Simulation summary

We ran GGA-PBEsol on LiSeSbS (space group Pm) (+4.5% shear strain between [001] and [010]) and found that its E(ε) − E(0) is 0.741 meV per atom and its tangential stress is 0.320 GPa.
When Pd₂Ti₂GeSi (space group R3m, No. 160) (ε_biax = +1.2% in the (0001) plane) is calculated with PET-OMat-S (machine-learned potential), the E(ε) − E(0) is 4.138 meV per atom and the avg. in-plane stress (+ = tension) is 3.152 GPa.
When AlB₂N₃ (space group Cm, No. 8) (uniaxial [100] strain of -3%) is calculated with rev-vdW-DF2, the E(ε) − E(0) is 6.279 meV per atom and the uniaxial stress (tension positive) is -7.579 GPa.
We ran LDA on zinc-blende aluminium nitride (uniaxial [111] strain of +1.5%) and found that its E(ε) − E(0) is 3.009 meV per atom and its uniaxial stress (tension positive) is 6.425 GPa.
We ran GGA-PBEsol on wurtzite magnesium selenide (space group P6₃mc, No. 186) (ε_biax = +2.4% in the (112̄0) plane) and found that its E(ε) − E(0) is 6.145 meV per atom and its avg. in-plane stress (+ = tension) is 1.640 GPa.
We ran SevenNet-0+D3(BJ) (machine-learned potential) on beryllium monosulfide (BeS) (space group P3̄m1, No. 164) (-3% biaxial strain in (0001), no Poisson relaxation) and found that its E(ε) − E(0) is 18.75 meV per atom and its avg. in-plane stress (+ = tension) is -6.497 GPa.
When α-divanadium pentoxide (uniaxial [010] strain of +3%) is calculated with GGA-PBEsol, the E(ε) − E(0) is 3.765 meV per atom and the uniaxial stress (tension positive) is 3.296 GPa.
We ran r²SCAN on BaSr5Si2O10 (space group Fmm2) (-1.2% biaxial strain in the (001) plane) and found that its E(ε) − E(0) is 2.277 meV per atom and its avg. in-plane stress (+ = tension) is -2.094 GPa.
When Br₂ICl (space group C2/m, No. 12) (ε_biax = -3% in the (001) plane) is calculated with rVV10 (remark: doubtful: it relaxed to a cell whose proportions differ from the given one's by over 8%), the E(ε) − E(0) is 3.473 meV per atom and the avg. in-plane stress (+ = tension) is -0.589 GPa.
We ran GFN1-xTB (tight binding) on SnGe₁₂Si₃ (space group P3m1, No. 156) (ε_biax = +1.5% in the (0001) plane) and found that its E(ε) − E(0) is 4.373 meV per atom and its avg. in-plane stress (+ = tension) is 1.901 GPa.
We ran rVV10 on Mo₃SSe₄Te (space group Cm, No. 8) (ε_biax = -2.4% in the (100) plane) and found that its E(ε) − E(0) is 8.711 meV per atom and its avg. in-plane stress (+ = tension) is -2.836 GPa.
We ran BEEF-vdW on χ-Co₃W (uniaxial [0001] strain of -2%) (remark: doubtful) and found that its E(ε) − E(0) is 7.068 meV per atom and its uniaxial stress (tension positive) is -9.501 GPa.
We ran MACE-MPA-0 (machine-learned potential) on CdSnGeZnO₄ (space group Pm, No. 6) ([010]–[001] shear strain: +1.5%) and found that its E(ε) − E(0) is 0.178 meV per atom and its tangential stress is 0.233 GPa.
When CaMg2CdO4 (space group Cmmm) (+3% biaxial strain in the (001) plane) is calculated with r²SCAN, the E(ε) − E(0) is 17.93 meV per atom and the avg. in-plane stress (+ = tension) is 7.916 GPa.
When NiAs-type magnesium telluride (+1.5% biaxial strain in (0001), no Poisson relaxation) is calculated with PET-MAD-S 1.6 (machine-learned potential), the E(ε) − E(0) is 4.402 meV per atom and the avg. in-plane stress (+ = tension) is 1.741 GPa.
We ran PBEsol+D3(BJ) on AlSiP (space group P3m1) (-4.5% biaxial strain in the (0001) plane) and found that its E(ε) − E(0) is 53.74 meV per atom and its avg. in-plane stress (+ = tension) is -9.995 GPa.
When HfZr5Rh4Cu2 (space group I4mm) (+3% biaxial strain in the (110) plane) is calculated with PET-OMat-S (machine-learned potential), the E(ε) − E(0) is -0.877 meV per atom and the avg. in-plane stress (+ = tension) is 0.083 GPa.
We ran PET-MAD-S 1.6 (machine-learned potential) on ZnTe (space group F-43m) (+1.6% uniaxial strain along [111]) and found that its E(ε) − E(0) is 1.856 meV per atom and its uniaxial stress (tension positive) is 1.265 GPa.
We ran r²SCAN on GaAgGeSe₄ (space group I4̄, No. 82) (uniaxial [100] strain of +1.2%) and found that its E(ε) − E(0) is 0.373 meV per atom and its uniaxial stress (tension positive) is 0.391 GPa.
When MgLi₂Br₄ (space group Cmmm, No. 65) ([100]–[001] shear strain: +2.25%) is calculated with GGA-PBEsol, the E(ε) − E(0) is 0.421 meV per atom and the tangential stress is 0.260 GPa.
We ran r²SCAN+rVV10 on Sc₂Sr₃O₆ (space group I4/mmm, No. 139) (ε_biax = -2.4% in the (001) plane) and found that its E(ε) − E(0) is 13.87 meV per atom and its avg. in-plane stress (+ = tension) is -6.394 GPa.
We ran LDA on indium monophosphide (InP) ([110]–[001] shear strain: +1.2%) and found that its E(ε) − E(0) is 0.506 meV per atom and its tangential stress is 0.542 GPa.
When wurtzite beryllium telluride (+1.5% biaxial strain in (112̄0), no Poisson relaxation) is calculated with vdW-DF3-opt1, the E(ε) − E(0) is 4.186 meV per atom and the avg. in-plane stress (+ = tension) is 2.142 GPa.
When stannite InZn₂CuS₄ (uniaxial [110] strain of +1.6%) is calculated with r²SCAN, the E(ε) − E(0) is 1.356 meV per atom and the uniaxial stress (tension positive) is 1.332 GPa.